Compound & Symmetry & System & Functional & Result \\
\hline
Zn2Ag3CuSi2S8 & P1 & +2% uniaxial strain along [010], other dimensions held & B1WC & computed E_gap 2.3 eV \\
MgAg2Zn & P4/mmm & - & DFT-PBEsol & N(E) within ~0.2 eV of EF 0.255 states/eV per atom \\